| formula | system | theory | Ta effective coordination number | average bond length l_av of Ta [angstrom] | Hf effective coordination number | average bond length l_av of Hf [angstrom] | Mg effective coordination number | average bond length l_av of Mg [angstrom] |
|---|---|---|---|---|---|---|---|---|
| Mg/Ta-codoped HfO₂ in the antipolar Pbca phase, 6.25 cation% Mg and 12.5 cation% Ta | stress-free, one quasi-random Hf26Ta4Mg2O64 cell | r2SCAN+rVV10 | 6.6 | 2.044 | 6.8 | 2.128 | 6.4 | 2.162 |